Simulation summary

With DFT-r2SCAN, we obtain for an In atom (bonded to 4 O; 3.41 Å from the defect) at interstitial H (charge -1; as H on metal; nearest metals In at 1.7 Å, Ga at 2.6 Å, In at 2.8 Å, In at 3.0 Å and In at 3.4 Å) in indium gallium oxide (amorphous, 2 In per 1 Ga) (remark: not checked against measurements; a learned potential made the glass; usually not the lowest form at this charge; includes a lasting rearrangement of the glass; without the cell's charged background, about 0.2 eV higher per unit of positive charge; with the core hole its sign may differ) an initial-state In 1s core-level binding energy shift relative to the In average in the defect-free film of 0.32 eV and an initial-state chemical shift of the In 1s XPS binding energy from the same atom's defect-free value of 0.15 eV.
With DFT-r2SCAN, we obtain for an In atom (with a share of the trapped electrons; neighbours O at 2.11, 2.17, 2.20 and 2.31 Å; nearest metal Ga at 2.64 Å; 1.86 Å from the defect) at an O vacancy with one H 2.9 Å away (charge -1; as H on metal; the missing O was bonded to 1 In, 1 Ga and 2 Zn; the metals nearest to the vacant site are Ga at 1.7 Å, In at 1.9 Å, Zn at 2.2 Å, Zn at 2.3 Å and In at 3.6 Å) in amorphous In-Ga-Zn oxide (In:Ga:Zn = 3:2:1) (remark: not checked against measurements; a learned potential made the glass; it may ionize in a larger cell; metals trap two of the electrons, and in HSE06 such forms are almost never as stable as charge +1; without the cell's charged background, about 0.2 eV higher per unit of positive charge; with the core hole its sign may differ) an initial-state In 1s core-level binding energy shift relative to the In average in the defect-free film of 0.50 eV and an initial-state chemical shift of the In 1s XPS binding energy from the same atom's defect-free value of 0.22 eV.